DFT results

Within PBEsol on HSE06 geometries, interstitial Pt in zinc-blende GaAs [F-43m] (charge +1, spin 1/2, about C1 symmetry, nucleus: As with 4 Ga at 2.41 to 2.47 Å, 3.93 Å from the atom with the most spin) (remark: the isotropic part lacks core polarization; in a test radical the isotropic part was over 25% off the all-electron value) is found to have an isotropic part of the ⁷⁵As hyperfine interaction of 14.2 MHz and an axial hyperfine interaction parameter b for ⁷⁵As (where A∥ = a + 2b) of 11.3 MHz.

The Sc–As complex (ScGa–AsN) in hexagonal GaN (charge +2, spin 1, about Cs symmetry, nucleus: As with 3 Ga at 2.39 to 2.41 Å and 1 Sc at 2.52 Å, part of the defect and with the most spin) was studied in PBEsol on HSE06 geometries (remark: the isotropic part lacks core polarization; in a test radical the isotropic part was over 25% off the all-electron value), where its isotropic part of the ⁷⁵As hyperfine interaction equals -7.89 MHz and its axial hyperfine interaction parameter b for ⁷⁵As (where A∥ = a + 2b) equals -63.2 MHz.